Ba2 In1 Mg3 (R-3m) by SevenNet-0 (machine-learned potential) → E_form -0.22 eV per atom
chalcopyrite LiAlTe2 by HSE06 → computed VBM–CBM gap 3.13 eV
Ca1 Cu1 (Cmcm) by PBEsol → computed VBM–CBM gap 0.00 eV
MgZn3Se2Te2 (P3m1) by HSE06 → V/N 27.1 A^3/atom
Pb2MgSSe2 (Imm2) by WC → computed minimum vertical band gap 1.000 eV
La1 Se2 (C2/m) by PET-OMAD-S+D3(BJ) (machine-learned potential) (remark: doubtful: it relaxed to a cell whose proportions differ from the given one's by over 8%) → V/N 27.5 A^3/atom
PdB2O4 (C2/c), on the lattice of ZnB2O4 by HSE06 (remark: doubtful) → computed minimum vertical band gap 1.482 eV
ordered Cd0.4Zn0.6S0.4Se0.6 (R3m), +2% biaxial strain in the (11-20) plane by HSE06 → computed VBM–CBM gap 1.53 eV